GaSnBi in I4mm, +0.5% biaxial strain in the (100) plane by r2SCAN → density of states within about 0.2 eV of the Fermi energy 0.485 states/eV per atom, Fermi velocity averaged over the Fermi surface 11.32 10⁵ m/s, energy difference ΔE with respect to the unstrained lattice 0.286 meV atom⁻¹, average of the two in-plane principal stresses (tension taken as positive) 0.311 GPa
ScHfP in No. 129 by HSE06 → calculated band gap 0.00 eV
Pb$_2$Zn$_3$S$_5$ in No. 160, at 3 GPa by HSE06 → calculated E$_g$^dir 1.687 eV
ZnAl$_2$C in No. 166 by PBEsol → enthalpy of formation 0.13 eV per atom
Fe5Pb in P4/mmm by PET-OMat-S (machine-learned potential) → volume per atom 14.2 Å³/atom
CuGaSeTe in No. 160 by r2SCAN → unit cell dimension a 4.162 Å, lattice parameter c 20.01 Å, density 5.641 g/cm3, mean nearest-neighbour distance 2.490 Å
orthorhombic tricopper germanide by r2SCAN → volume per atom 12.4 Å³/atom
CuCr$_2$SnO$_6$ in No. 146 by HSE06 → calculated band gap 0.00 eV
Li$_3$MoO$_3$F$_3$ in No. 146 by HSE06 → enthalpy of formation -2.59 eV per atom
TiSi4C5 in R3m by MACE-MPA-0 (machine-learned potential) → volume per atom 11.1 Å³/atom
Mg$_4$La$_2$AuAg in No. 38, ordering with Amm2 symmetry, 44% of pairs unlike by PBEsol → volume per atom 24.2 Å³/atom
Sr3CdO4 in Pm-3m by HSE06 → calculated band gap 1.86 eV
C$_{10}$H$_4$O$_2$Se$_4$ in No. 2, same cell size and shape as C$_{10}$H$_4$O$_2$S$_4$ by DD-r2SCANH → calculated E$_g$^dir 1.936 eV
Ni$_4$Ru$_3$Al in No. 47 by MACE-MPA-0 (machine-learned potential) → enthalpy of formation -0.05 eV per atom
Y5AgIn4 in P4/mmm by BLYP → density of states within about 0.2 eV of the Fermi energy 0.733 states/eV per atom
n-butane (C$_4$H$_{10}$), at 4 GPa by PBEsol → electron effective mass m* 1.94 m_e
Ti8Ni in I4/mmm by MACE-MPA-0 (machine-learned potential) (remark: without LO-TO splitting) → ω$_{max}$(Γ) 207 cm⁻¹
Sn$_4$C$_2$AsSe in No. 187 by PET-MAD-S 1.6 (machine-learned potential) → volume per atom 18.7 Å³/atom
HgInAsSe in R3m by PBEsol → volume per atom 28.6 Å³/atom
normal spinel dimagnesium titanate by PBEsol → density 3.626 g/cm3, mean nearest-neighbour distance 1.908 Å, unit cell dimension a 8.377 Å, mean distance between the titanium site and the 4 closest atoms 1.839 Å; vs measured: density 3.53 g/cm³ (spinel, X-ray density), a = 8.441 Å (spinel, polycrystal, quenched from 900 C)
ZrAu4 in I4/m by LDA → density of states within about 0.2 eV of the Fermi energy 0.389 states/eV per atom
GeTiO3 in Pm-3m by rev-vdW-DF2+U → 193 nm extinction coefficient 2.235
TlGaCl$_6$ in No. 5 by rev-vdW-DF2 (remark: without LO-TO splitting) → ω$_{max}$(Γ) 272 cm⁻¹
Zr$_2$Ti$_2$Fe$_2$As$_3$ in No. 46 by r2SCAN+rVV10 → density of states within about 0.4 eV of the Fermi energy 0.597 states/eV per atom